Calculations on a Ni(Pt) center (4-fold site) in Ca₂Pt₃AlSi₄ in C222 (1 in 9) with PBEsol yield a density of states N(E) averaged over approximately E_F ± 0.4 eV of 0.370 states/eV per atom.

Calculations on MoRu₂Ni₂ in Fmm2 with HSE06 yield a density of states N(E) averaged over approximately E_F ± 0.4 eV of 0.828 states/eV per atom.

Calculations on a neutral V(Sn) center in Ba₄CaSn₃O₁₂ in Im3̄m (40-atom cell) with r2SCAN yield a density of states N(E) averaged over approximately E_F ± 0.4 eV of 0.937 states/eV per atom.

With HISS, we obtain for a neutral V(Sc) center (next to 4 In and 8 Sc) in ordered Sc₃In₀.₅Ga₀.₅ in P4/mmm (32-atom cell) a density of states N(E) averaged over approximately E_F ± 0.4 eV of 1.034 states/eV per atom.

Calculations on a Ca(Ba) center (14-fold site) in Ba₅Ag₃ in P6₃/mcm (1 in 20) with r2SCAN-L yield a density of states N(E) averaged over approximately E_F ± 0.4 eV of 1.024 states/eV per atom.

With r2SCAN, we obtain for a neutral Hᵢ center in Ca₈PdAu₅ in I4̄ (28-atom cell) a density of states N(E) averaged over approximately E_F ± 0.4 eV of 0.483 states/eV per atom.

Calculations on Cr2NiB2 in P4/mbm with HISS (remark: doubtful: the run may have ended in a false, metastable or unconverged electronic or spin state) yield a density of states N(E) averaged over approximately E_F ± 0.4 eV of 0.244 states/eV per atom.

With AM05, we obtain for a neutral V(Co) center in TiCoAl₂ in P4/mmm (32-atom cell) a density of states N(E) averaged over approximately E_F ± 0.4 eV of 0.749 states/eV per atom.

With PBEsol, we obtain for a neutral V(Pt) center in Ra₂ScPtO₆ in Fm3̄m (40-atom cell) a density of states N(E) averaged over approximately E_F ± 0.4 eV of 0.687 states/eV per atom.

Calculations on Sr₂Pt₄AlSi₃ in P4̄m2 with PBEsol yield a density of states N(E) averaged over approximately E_F ± 0.4 eV of 0.532 states/eV per atom.

With r2SCAN, we obtain for an In(Pd) center (site 2 of 2) in PtPd₃Te₈ in P3̄m1 (1 in 9) a density of states N(E) averaged over approximately E_F ± 0.4 eV of 0.410 states/eV per atom.

Calculations on Se substituting for Te (8-fold site) in Y7Au2Te2 in Imm2 (1 in 6) with r2SCAN+SOC yield a density of states N(E) averaged over approximately E_F ± 0.4 eV of 0.832 states/eV per atom.

Calculations on a neutral C-on-N antisite (site 3 of 3) in Ti2Nb2CN3 in P4mm (32-atom cell) with r2SCAN+SOC yield a density of states N(E) averaged over approximately E_F ± 0.4 eV of 0.407 states/eV per atom.

Calculations on a Cd(Ag) center (site 7 of 8) in AuAg₈In₃ in P3m1 (1 in 32) with r2SCAN+rVV10 (remark: doubtful) yield a density of states N(E) averaged over approximately E_F ± 0.4 eV of 0.230 states/eV per atom.

With r2SCAN, we obtain for a neutral N interstitial in V2AlN in R-3m (28-atom cell) a density of states N(E) averaged over approximately E_F ± 0.4 eV of 0.767 states/eV per atom.

Calculations on a Bi(Nb) center in niobium hemicarbide in P3̄m1 (1 in 18) with PBEsol yield a density of states N(E) averaged over approximately E_F ± 0.4 eV of 0.433 states/eV per atom.